crystal, space group, case, theory, remark, result
orthorhombic ordered Sn0.4Si0.1Ge0.5, No. 44, "-3% biaxial strain in the (010) plane, other dimensions held", DFT-PBEsol, -, min. optical phonon freq. at Γ (imag. as negative) 25.58 cm⁻¹
orthorhombic Si3C, No. 44, -3% biaxial strain in the (001) plane, Tersoff (force field), without LO-TO splitting, maximum zone-center phonon frequency (no LO-TO splitting) 1401 cm⁻¹